transition-state theory on rev-vdW-DF2//r2SCAN+rVV10 gives the reaction PH3(g) → PH2* + H* (dissociative adsorption) at two bonded surface atoms (bare Si and bare Si) on H-terminated Si(110) except at the reaction site (1.25 nm² supercell) (remark: r2SCAN+rVV10 missed its lab check on barriers) a log₁₀ of the rate of crossing the barrier from the gas, per free site, in s⁻¹, at p = 1 Torr and T = 400 °C of 4.7, a log₁₀ of the rate of crossing the barrier from the gas, per free site, in s⁻¹, at p = 1 Torr and T = 600 °C of 4.2, a log₁₀ of the rate of crossing the barrier from the gas, per free site, in s⁻¹, at p = 1 Torr and T = 800 °C of 3.9, a log₁₀ of the rate of crossing the barrier from the gas, per free site, in s⁻¹, at p = 1 Torr and T = 1000 °C of 3.7, a log₁₀ of the first-order rate constant for reaction from the adsorbed state, in s⁻¹, at 400 °C of 9.1 and a log₁₀ of the first-order rate constant for reaction from the adsorbed state, in s⁻¹, at 600 °C of 10.0.

transition-state theory on r2SCAN+rVV10 gives the reaction N-H* + WF6 → N-WF5* + HF (first ligand exchange) on β-Si3N4(0001) with 6.0 NH2 and 6.0 NH per nm² (1.50 nm² cell) (remark: this method missed its lab check on barriers; other bonds change too) a log₁₀ of the rate of crossing the barrier from the gas, per free site, in s⁻¹, at p = 1 Torr and T = 200 °C of 1.0, a log₁₀ of the rate of crossing the barrier from the gas, per free site, in s⁻¹, at p = 1 Torr and T = 300 °C of 0.9, a log₁₀ of the rate of crossing the barrier from the gas, per free site, in s⁻¹, at p = 1 Torr and T = 400 °C of 0.9, a log₁₀ of the first-order rate constant for reaction from the adsorbed state, in s⁻¹, at 100 °C of 0.3, a log₁₀ of the first-order rate constant for reaction from the adsorbed state, in s⁻¹, at 200 °C of 3.0 and a log₁₀ of the first-order rate constant for reaction from the adsorbed state, in s⁻¹, at 300 °C of 4.8.

transition-state theory on RPBE//r2SCAN+rVV10 gives the reaction O-MoCl3(OH)* + H2O → O-MoCl2(OH)2* + HCl (co-reactant's ligand exchange; following O-H* + MoCl5 → O-MoCl4* + HCl and then O-MoCl4* + H2O → O-MoCl3(OH)* + HCl; the grafted Mo is bonded to one O of the surface) on α-cristobalite SiO2(101) with 4.9 single silanols per nm² (1.63 nm² cell) (remark: r2SCAN+rVV10 missed its lab check on barriers; the products lie above the transition state) a log₁₀ of the rate of crossing the barrier from the gas, per free site, in s⁻¹, at p = 1 Torr and T = 200 °C of -1.3, a log₁₀ of the rate of crossing the barrier from the gas, per free site, in s⁻¹, at p = 1 Torr and T = 300 °C of -0.8, a log₁₀ of the rate of crossing the barrier from the gas, per free site, in s⁻¹, at p = 1 Torr and T = 400 °C of -0.5, a log₁₀ of the first-order rate constant for reaction from the adsorbed state, in s⁻¹, at 100 °C of 3.4, a log₁₀ of the first-order rate constant for reaction from the adsorbed state, in s⁻¹, at 200 °C of 5.1 and a log₁₀ of the first-order rate constant for reaction from the adsorbed state, in s⁻¹, at 300 °C of 6.3.

transition-state theory on r2SCAN+rVV10 predicts that the etch step (*Si)2(*SiH)GeH + Cl2(g) → (*Si)2GeHCl + *SiHCl (Cl2 breaking the Ge-Si dimer bond) on Si0.5Ge0.5(100)-(2×1), with one H on each dimer atom (at a site where one Ge atom starts bonded to H at 1.54, Si at 2.40, Si at 2.41, Si at 2.44 Å, 1.22 nm² cell) (remark: this method missed its lab check on barriers; a lower path may exist; one random arrangement of the alloy) has a log10 of the rate per vacant site in s⁻¹ for barrier crossing from the gas phase, 1 Torr and 25 °C of 1.6, a log10 of the rate per vacant site in s⁻¹ for barrier crossing from the gas phase, 1 Torr and 250 °C of 2.2, a log10 of the rate per vacant site in s⁻¹ for barrier crossing from the gas phase, 1 Torr and 600 °C of 2.6, a log10 of the first-order rate constant in s⁻¹ for reaction of the adsorbed reactant at 25 °C of 7.4, a log10 of the first-order rate constant in s⁻¹ for reaction of the adsorbed reactant at 250 °C of 9.5 and a log10 of the first-order rate constant in s⁻¹ for reaction of the adsorbed reactant at 600 °C of 10.7.

transition-state theory on HSE06-D3(BJ)//r2SCAN+rVV10 gives the reaction SiH4(g) → SiH3* + H* (dissociative adsorption) at the two atoms of one dimer (bare As and bare As) on clean β2(2×4)-reconstructed GaAs(001) (for a top dimer in a 2.55 nm² periodic cell) (remark: r2SCAN+rVV10 missed its lab check on barriers; a lower path may exist) a log₁₀ of the rate of crossing the barrier from the gas, per free site, in s⁻¹, at p = 1 Torr and T = 400 °C of -9.0, a log₁₀ of the rate of crossing the barrier from the gas, per free site, in s⁻¹, at p = 1 Torr and T = 550 °C of -6.7, a log₁₀ of the rate of crossing the barrier from the gas, per free site, in s⁻¹, at p = 1 Torr and T = 700 °C of -5.1, a log₁₀ of the first-order rate constant for reaction from the adsorbed state, in s⁻¹, at 400 °C of -3.1, a log₁₀ of the first-order rate constant for reaction from the adsorbed state, in s⁻¹, at 550 °C of -0.3 and a log₁₀ of the first-order rate constant for reaction from the adsorbed state, in s⁻¹, at 700 °C of 1.7.

transition-state theory on RPBE//r2SCAN+rVV10 gives the etch step NF3(g) → F (on 1 Hf) + NF2 (on 1 Hf) (NF3 breaking its N-F bond) on unmodified (-111) face of monoclinic-phase HfO₂ (1.31 nm² supercell) (remark: not checked against measurements) a log10 of the rate per vacant site in s⁻¹ for barrier crossing from the gas phase, 1 Torr and 25 °C of -7.7, a log10 of the rate per vacant site in s⁻¹ for barrier crossing from the gas phase, 1 Torr and 250 °C of -3.4 and a log10 of the rate per vacant site in s⁻¹ for barrier crossing from the gas phase, 1 Torr and 600 °C of -0.8.

transition-state theory on RPBE//r2SCAN+rVV10 gives the reaction Si2H6(g) → SiH3* + SiH3* (dissociative adsorption) at the two atoms of one dimer (bare Si and bare Si) on Si(001)-2×1 with H background coverage around the reaction site and one C atom just beneath that site (2.36 nm² supercell) (remark: r2SCAN+rVV10 missed its lab check on barriers; a lower path may exist) a log₁₀ of the rate of crossing the barrier from the gas, per free site, in s⁻¹, at p = 1 Torr and T = 400 °C of -3.3, a log₁₀ of the rate of crossing the barrier from the gas, per free site, in s⁻¹, at p = 1 Torr and T = 600 °C of -2.1, a log₁₀ of the rate of crossing the barrier from the gas, per free site, in s⁻¹, at p = 1 Torr and T = 800 °C of -1.2 and a log₁₀ of the rate of crossing the barrier from the gas, per free site, in s⁻¹, at p = 1 Torr and T = 1000 °C of -0.6.

transition-state theory on RPBE//r2SCAN+rVV10 gives the reaction SiH4(g) + H* → SiH3* + H2(g) (exchange with a surface group; the molecule's Si atom gives one of its own H atoms to the leaving group, and takes the surface's) at a surface Ge atom on H-terminated Ge(110) (1.36 nm² supercell) (remark: not checked against measurements; a lower path may exist) a log₁₀ of the rate of crossing the barrier from the gas, per free site, in s⁻¹, at p = 1 Torr and T = 300 °C of -14.8, a log₁₀ of the rate of crossing the barrier from the gas, per free site, in s⁻¹, at p = 1 Torr and T = 400 °C of -11.8 and a log₁₀ of the rate of crossing the barrier from the gas, per free site, in s⁻¹, at p = 1 Torr and T = 500 °C of -9.4.

transition-state theory on RPBE//r2SCAN+rVV10 gives the etch step CH3F(g) → CH3 (on 3 Co) + F (on 3 Co) (CH3F breaking its C-F bond) on clean (0001) surface of cobalt (0.84 nm² supercell) (remark: not checked against measurements) a log10 of the rate per vacant site in s⁻¹ for barrier crossing from the gas phase, 1 Torr and 25 °C of -18.2, a log10 of the rate per vacant site in s⁻¹ for barrier crossing from the gas phase, 1 Torr and 250 °C of -8.7 and a log10 of the rate per vacant site in s⁻¹ for barrier crossing from the gas phase, 1 Torr and 600 °C of -3.3.

transition-state theory on RPBE//r2SCAN+rVV10 predicts that the reaction SiH2Cl2(g) → SiHCl2* + H* (dissociative adsorption) at the two atoms of one dimer (bare Si and bare Si) on clean Si(001)-(2×1) with one top-layer P neighbour that is not bonded to the reaction site, at the nearest like site (2.36 nm² supercell) (remark: r2SCAN+rVV10 missed its lab check on barriers) has a log₁₀ of the rate of crossing the barrier from the gas, per free site, in s⁻¹, at p = 1 Torr and T = 400 °C of -2.2, a log₁₀ of the rate of crossing the barrier from the gas, per free site, in s⁻¹, at p = 1 Torr and T = 600 °C of -1.3, a log₁₀ of the rate of crossing the barrier from the gas, per free site, in s⁻¹, at p = 1 Torr and T = 800 °C of -0.8 and a log₁₀ of the rate of crossing the barrier from the gas, per free site, in s⁻¹, at p = 1 Torr and T = 1000 °C of -0.4.

transition-state theory on HSE06-D3(BJ)//r2SCAN+rVV10 predicts that the reaction O-Zr(C5H5)(NMe2)2* + H2O → O-Zr(C5H5)(NMe2)(OH)* + HNMe2 (co-reactant's ligand exchange; following O-H* + ZrCp(NMe2)3 → O-Zr(C5H5)(NMe2)2* + HNMe2; the grafted Zr is bonded to two O of the surface) on hydroxylated monoclinic ZrO₂(-111) surface with a bridging OH density of 4.5 nm⁻² (1.33 nm² supercell) (remark: r2SCAN+rVV10 missed its lab check on barriers; a higher saddle may lie on the way; the barrier may be largely the molecule's release from another site) has a log₁₀ of the rate of crossing the barrier from the gas, per free site, in s⁻¹, at p = 1 Torr and T = 300 °C of -4.3, a log₁₀ of the rate of crossing the barrier from the gas, per free site, in s⁻¹, at p = 1 Torr and T = 400 °C of -3.4, a log₁₀ of the first-order rate constant for reaction from the adsorbed state, in s⁻¹, at 100 °C of -11.0, a log₁₀ of the first-order rate constant for reaction from the adsorbed state, in s⁻¹, at 200 °C of -6.0, a log₁₀ of the first-order rate constant for reaction from the adsorbed state, in s⁻¹, at 300 °C of -2.7 and a log₁₀ of the first-order rate constant for reaction from the adsorbed state, in s⁻¹, at 400 °C of -0.4.

transition-state theory on r2SCAN+rVV10 predicts that the etch step *AlF3 + HCl(g) → *AlF3-Cl + H (on 1 O) (HCl splitting its H-Cl bond) on fluorinated α-Al2O3(0001), with 15.3 bridging F per nm² (1.37 nm² supercell) (remark: not checked against measurements; a lower path may exist; a surface atom is also pulled from its site) has a log10 of the rate per vacant site in s⁻¹ for barrier crossing from the gas phase, 1 Torr and 25 °C of -70.5, a log10 of the rate per vacant site in s⁻¹ for barrier crossing from the gas phase, 1 Torr and 250 °C of -39.0, a log10 of the rate per vacant site in s⁻¹ for barrier crossing from the gas phase, 1 Torr and 600 °C of -22.2 and a log10 of the first-order rate constant in s⁻¹ for reaction of the adsorbed reactant at 25 °C of -64.1.